Computed values

Crystal  System  Method  Shortest Mg–Ir interatomic distance [Å]  Q_Bader of solute Mg [e]  Dilation normal to the GB plane relative to the clean GB [Å]
Mg at the grain boundary of a Σ7 (321)[-111] symmetric tilt bicrystal of fcc Ir  Ir-site substitution, solute areal density 1.21 nm⁻²  r²SCAN  2.68  1.65  0.02